| formula | symmetry | theory | interband ε2 (0.5 eV) | interband ε2 (0.75 eV) | interband ε2 (1 eV) | interband ε2 (1.25 eV) | interband ε2 (1.5 eV) | interband ε2 (2 eV) |
|---|---|---|---|---|---|---|---|---|
| MnIr3 | I4/mmm | r2SCAN | 182 | 106 | 67 | 51 | 49 | 39 |